Calculated properties

- gadolinium sesquioxide (C2/m): r2SCAN E_f -3.7 eV atom⁻¹ [experiment: Gd2O3 (body-centred cubic, Ia-3): formation enthalpy = -433.9 kcal/mol, or -3.763 eV/atom (298.15 K)]
- MgBeO2 (1 0 3) surface (I-42d): r²SCAN+rVV10 surface energy γ 1.8 J m⁻²
- TaMo (0 1 0) surface (Cmmm): r2SCAN workfunction 4.7 eV
- lutetium orthoniobate (I41/amd): HSE06, of the electrons alone, at long wavelengths birefringence magnitude 0.128, real part of the refractive index 1.911
- ceria (CeO2) (Fm-3m), temperature: 300: Boltzmann equation in r²SCAN orientationally averaged κ_lat at 300 K from r2SCAN 14.0 W/m·K, smallest principal value of the lattice thermal conductivity tensor at 300 K from the Boltzmann transport equation with r²SCAN 13.96 W/m·K, κph anisotropy ratio (max/min, 300 K, r2SCAN-BTE) 1.00, mean phonon Γ/ω at 300 K (r2SCAN BTE) 2.23 %, Wigner coherence term as a fraction of the total lattice thermal conductivity at 300 K (r2SCAN, Boltzmann transport) 3.69 % [experiment: thermal conductivity = 12.1 W/(m K) (typical insulator ceramic)]
- Nb3C2Se (P63/mmc): a learned potential, on a structure that the potential relaxed and DFT didn't volume after relaxation with a machine-learning interatomic potential instead of DFT 13.32 A^3/atom, formation energy from a machine-learning potential on its own relaxed structure without DFT relaxation -0.486 eV atom⁻¹, energy relative to competing phases from a machine-learning potential, on a geometry optimized with the potential but not with DFT 332 meV/atom
- Bi3SbO7 (P-1): r2SCAN E_f -1.4 eV atom⁻¹
- SrLa3Te4 (Pm-3m): r²SCAN+rVV10 shear modulus 28 GPa, Young's modulus 71 GPa